compound; space group; case; theory; remark; result
Mo2NbTa; P4/mmm, tetragonal; -; SevenNet-l3i5 (machine-learned potential); without LO-TO splitting; highest zone-center phonon frequency 193 cm⁻¹
Al2ZnSeTe3; P1, triclinic; -; SG4; -; theoretical smallest direct gap 1.621 eV
CrNbN; P4/nmm, tetragonal; +3% shear strain between [100] and [001]; GGA-PBEsol; -; lowest optical phonon at the zone centre (negative if imaginary) 138.6 cm⁻¹
Al4InSb5; I-4, tetragonal; -; GGA-PBEsol; -; lowest optical phonon at the zone centre (negative if imaginary) 62.87 cm⁻¹
Nb8AsP7; Cmm2; +1.6% biaxial strain in the (010) plane; r²SCAN+SOC; -; volume 16 Å³ per atom
Au2VNb2; Fmmm, orthorhombic; -; r²SCAN; -; "lattice constant a 4.677 Å; lattice constant b 4.678 Å; lattice constant c 15.35 Å; density 12.48 g/cm³; mean distance to the nearest neighbour 2.778 Å; mean distance from Au to its 14 nearest neighbours 3.008 Å"
InAsS; P2_1/m, monoclinic; -; BEEF-vdW; -; volume 24 Å³ per atom
ZnMg3S2Se2; C2, monoclinic; -; PET-OMAD-S (machine-learned potential); -; formation energy -1.2 eV per atom
Al3Co2Si; Pn-3m, cubic; -; GAM; -; "longitudinal speed of sound in a polycrystal 6.744 km/s; transverse speed of sound in a polycrystal 3.222 km/s; elastic Debye temperature 447.4 K"
InTl2KBr4; P2/m, monoclinic; -2.4% biaxial strain in the (100) plane, other dimensions held; r²SCAN; -; "mean electronic relative permittivity 4.435; long-wavelength refractive index (mean over directions) 2.106"
SnSiGe2; P-4m2; -; GFN1-xTB (tight binding); -; volume 25 Å³ per atom
Al2HfN2; R-3m; -; BEEF-vdW; -; formation energy -0.9 eV per atom
NbRh2Al3; P4/mmm; -; r²SCAN-L; -; volume 14 Å³ per atom
MoWTaZr; Pm, monoclinic; -; HSE12s; -; theoretical band gap 0.0 eV
InIr2Y2; Immm, orthorhombic; -3% biaxial strain in the (100) plane; GGA-PBEsol; -; "density of states within about 0.2 eV of the Fermi level 0.679 states/eV per atom; energy relative to the unstrained cell 20.99 meV/atom; mean in-plane stress, positive in tension -5.639 GPa"
Heusler SnRu2Hf; -; -; SCAN; -; density of states within about 0.2 eV of the Fermi level 0.084 states/eV per atom
Mg2CdBN3; P63/mmc; -; B3LYP; -; theoretical smallest direct gap 1.176 eV
Ni2Co2AgNb; Imm2, orthorhombic; -; r²SCAN; -; net magnetic moment 0.5 μB per atom
GaAlRb2SiGe; Cm, monoclinic; -; GGA-PBEsol; -; formation energy -0.1 eV per atom
Al4Se3S; Cm; -; PET-OMAD-S+D3(BJ) (machine-learned potential); -; lowest optical phonon at the zone centre (negative if imaginary) 47.38 cm⁻¹
AgCs2As; Cmcm, orthorhombic; -; DD-RSH-CAM; -; theoretical band gap 2.0 eV
Sr2Ca2SbBiO; I4mm; -1% uniaxial strain along [001]; HSE06; -; theoretical smallest direct gap 1.531 eV
GaIn3N2As2; Cm, monoclinic; -; r²SCAN; -; theoretical band gap 0.0 eV
In3AlPAs3; Cm; -; r²SCAN+D3(BJ)-ATM; -; volume 26 Å³ per atom